Simulation summary

Q: What does EV93 give for a trirutile nickel tantalate(001) slab (18.0 Å thick film)?
A: The magnetic moment is 0.22 Bohr magnetons per atom.

Q: What does r²SCAN give for Ag1 Au3 Ta8 in #1?
A: The average bond length from Ag to its 14 closest atoms is 3.056 angstrom.

Task: estimate the BEEF-vdW result for Mn2CoAl in F-43m (remark: doubtful: the moment doesn't fit the electron count, so bands are partly filled on this k-mesh).
Answer: largest atomic spin magnetic moment 3.179 Bohr magnetons

Q: What does r²SCAN give for gold-site tin in L10 AuCu in #123 (1 of 16 replaced) (remark: doubtful: the k-mesh, or the interpolation on it, may be too coarse)?
A: The cell parameter a is 2.941 angstrom and the lattice parameter c is 3.394 angstrom.

Q: What does r²SCAN give for a neutral palladium vacancy in Cu1 In4 Pd1 in #97 (cell size N_atoms = 24) (remark: doubtful)?
A: The density of electronic states g(E) within roughly 0.4 eV on either side of the Fermi level is 0.371 states/eV per atom.

Task: estimate the PET-OMat-S (machine-learned potential) result for a neutral zirconium vacancy in Si1 Sn1 Te2 Zr2 in #115 (relative to the pure elements, supercell of 24 atoms).
Answer: defect formation enthalpy ΔHf 2.65 eV

Q: What does r2SCAN+D3(BJ) give for hafnium-site lanthanum in hafnium triselenide in #11 (1 of 8 replaced)?
A: The cell parameter a is 5.415 angstrom, the lattice parameter b is 3.787 angstrom, the lattice parameter c is 9.606 angstrom, the avg. dopant–NN distance (8 neighbors) is 3.020 angstrom and the relative variation of the volume per atom is 3.620 %.

Task: estimate the PBEsol result for Ta6W5Al in C2/m.
Answer: density of electronic states g(E) within roughly 0.4 eV on either side of the Fermi level 0.653 states/eV per atom